DFT results

413 MAX phase Ti4AlN3, geometry optimized at the r²SCAN level | PBEsol + Boltzmann transport with a constant mean free path (remark: not checked against measurements) | transverse orbital magnetoresistance Δρ/ρ at Bλ = 100 T nm (averaged over three axes) 5.1 % | transverse orbital magnetoresistance Δρ/ρ at Bλ = 1000 T nm (averaged over three axes) 130 % | three-axis-averaged longitudinal orbital magnetoresistance at Bλ = 100 T·nm 1.3 % | three-axis-averaged longitudinal orbital magnetoresistance at Bλ = 1000 T·nm 20 %
aqueous conversion of [CdF3(H2O)2]⁻ (distorted trigonal bipyramidal, singlet) to [CdF3(H2O)]⁻ (tetrahedral, singlet), balanced with H2O(l) | ωB97M-V/SMD//B3LYP-D4 with no outer waters (remark: not checked against measurements) | standard Gibbs energy change (ΔG°, 25 °C) -1.7 kJ mol⁻¹
F on O's site in amorphous In-Ga-Zn oxide (In:Ga:Zn = 1:3:2), at an O site originally bonded to Ga at 1.86 Å, Ga at 1.87 Å, Ga at 2.19 Å, In at 2.30 Å | HISS (remark: a learned potential made the glass; not checked against measurements; one site in one model; the ion has left its site, so it's more like an interstitial near a neutral vacancy) | (−1/+1) defect level below the bottom of the conduction band 0.16 eV
Si(001)-(2×1)-H surface, neutral C atom on Si's site, 2.36 nm² simulation cell | r2SCAN+rVV10 (remark: this method missed its lab check) | E(layer 6) − E(layer 9) -0.03 eV
gas-phase dissociative electron attachment e⁻ + MoO(OMe) → Mo(OMe)⁻ + O | ωB97M-V//ωB97X-D3(BJ) (remark: not checked against measurements) | minimum energy thermochemically required for the reaction at 0 K 5.87 eV
hexagonal gallium mononitride, vacancy-Sc pair (V_N–Sc_Ga), spin magnetic moments of 0 and 1 μB in charge states +1 and 0, respectively | HISS (remark: such values missed their lab check) | vertical PL energy, conduction band electron captured by the defect at q = +1 0.24 eV | E_opt (vertical), electron photoionization to the conduction band from charge 0 1.66 eV | Eem for hole capture at q = 0 (vertical, if radiative) 2.40 eV | vertical absorption energy for exciting a valence band electron to the defect at charge +1 3.81 eV
reaction 3 MoCl4(g) + 1/2 Si2Cl6(g) + 15/2 H2(g) → Mo3Si(s) + 15 HCl(g) | rev-vdW-DF2 (remark: this method missed its lab check, putting depositions too far uphill) | ΔE_elec of reaction 2.33 eV | ΔrG at 200 °C, pi = 1 bar for every gas -0.09 eV | ΔrG at 300 °C, pi = 1 bar for every gas -0.61 eV | ΔrG at 400 °C, pi = 1 bar for every gas -1.11 eV
amorphous Ta2O5 with 4.7 OH per nm², reaction O-H* + Hf(NEtMe)4 → O-Hf(NEtMe)3* + HNEtMe (Hf(NEtMe)4 = tetrakis(ethylmethylamido)hafnium), 1.27 nm² cell | ωB97M-V//r2SCAN+rVV10 (remark: not checked against measurements; one patch of a glass that a learned potential made; the slab has a lower form) | ΔE_rxn (separated reactants → adsorbed products) -3.02 eV | ΔE, separated reactants → separated products -1.91 eV | energy of desorption of the volatile product 1.11 eV
Al-doped polar orthorhombic Hf0.5Zr0.5O2 (Pca2₁) with Al on 6.25% of cation sites and charge-compensating vacancies on 1.56% of O sites, (111)-oriented film at +1% biaxial strain, single Hf15Zr15Al2O63 special quasirandom structure | DFT-LDA (remark: not checked against measurements) | unit-cell parameter a 5.205 Å | b lattice parameter 4.991 Å | c-axis lattice parameter 5.010 Å
aqueous [Al(C7H4O3)(H2O)4]⁺, octahedral, singlet, ligand bound by 1 carboxyl O and 1 phenolic O; ligand, in any protonation state: salicylate | B3LYP-D4/C-PCM with 12 explicit outer waters | average Al–O(carboxyl) bond length 1.844 Å | mean bond length from Al to the ligand's phenolic O 1.857 Å | mean bond length ⟨Al–Ow⟩ 1.930 Å | count of donated hydrogen bonds to outer-sphere water 8 | number of hydrogen bonds accepted from outer-sphere water molecules 3
α-cristobalite SiO2(101) with 4.9 single silanols per nm², etch step (*O)3SiBr + HF(g) + H2O(g) → (*O)2SiBrF + *OH + H2O(g) (HF breaking the Si-O back bond, with H2O as the proton's relay), 1.63 nm² cell | HSE06-D3(BJ)//r2SCAN+rVV10 with a ωB97M-V cluster correction (remark: not checked against measurements; a better way to the gas may need less) | E_des of the gaseous product 0.69 eV
SiF2N(CH3)2 adsorbed on Si-terminated C49-TiSi2(021) (axes a < c < b) | r2SCAN+rVV10//rev-vdW-DF2 (remark: the same calculation in rev-vdW-DF2 missed its lab check) | formation energy relative to CH4(g), NH3(g), SiH4(g), HF(g) and H2(g) -2.12 eV